Calculated properties

BaSrNH [Cm, monoclinic] by DFT-PBEsol -> direction-averaged hole mass mh (harmonic mean) 1.455 m_e, arithmetic mean of the Voigt and Reuss shear moduli 23.12 GPa, polycrystalline Young's modulus (Hill) 57.67 GPa, highest zone-center phonon frequency of the computed cell 751.9 cm-1, mixing energy relative to Ba2NH and Sr2NH in the P-3m1 structure 3.194 meV atom⁻¹, Poisson's ratio (Voigt–Reuss–Hill average) 0.247
Sc7Hf2 [P-31m, trigonal], Y_Sc defect (next to 2 Hf and 10 Sc), Y doping level: 4.76% by WC -> near-Fermi-level density of states (DOS, window half-width ≈ 0.4 eV) 1.620 states/eV per atom
Ni2Si3 [P6_3/mmc, hexagonal], Al_Ni defect, substituted fraction x = 1/12 by OFR2 (remark: doubtful: it includes the strain energy of another functional's geometry) -> substitution energy 1.85 eV
La2Cu4Zn3In [P-4m2, tetragonal] by DFT-PBEsol -> near-Fermi-level density of states (DOS, window half-width ≈ 0.4 eV) 0.669 states/eV per atom
Mn3IrRhSe8 [Cm, monoclinic] by r²SCAN+rVV10 (remark: not the ground state) -> near-Fermi-level density of states (DOS, window half-width ≈ 0.4 eV) 0.292 states/eV per atom, spin polarization near the Fermi level 48.28 %, maximum local spin moment 4.469 μ_B
Co2AlGe2 [P-3m1, trigonal] by DFT (LDA) -> near-Fermi-level density of states (DOS, window half-width ≈ 0.2 eV) 0.363 states/eV per atom
CaBi [P6_3/mmc, hexagonal] by hybrid DFT (HSE06) (remark: doubtful: it includes the strain energy of another functional's geometry) -> ΔEf -0.87 eV per atom
ZrSe2Br2 [P-1, triclinic], freestanding sheet, 2L by rVV10 -> CBM depth below vacuum 4.59 eV
CuInCrS4 [Imma, orthorhombic], neutral Cr_i defect, calculated in a cell of 28 atoms by MGGAC -> near-Fermi-level density of states (DOS, window half-width ≈ 0.4 eV) 0.263 states/eV per atom, spin polarization near the Fermi level 51.57 %, net magnetic moment of the simulation cell (spin only) 14 μ_B, maximum local spin moment 2.954 μ_B
ZrMoSi [Pnma, orthorhombic], (100) slab, 13.9 Å slab by HISS -> near-Fermi-level density of states (DOS, window half-width ≈ 0.2 eV) 0.401 states/eV per atom
ZrMo3S5Te3 [P3m1, trigonal], Se_S defect (site 4 of 5), substituted fraction x = 1/20 by PET-OMat-S (machine-learned potential) (remark: doubtful: it includes the strain energy of another functional's geometry) -> substitution energy 0.49 eV
TiNb [P4/mmm], (110) surface, 12.1 Å film by DFT (r2SCAN) -> surface energy per unit area 2.13 J/m²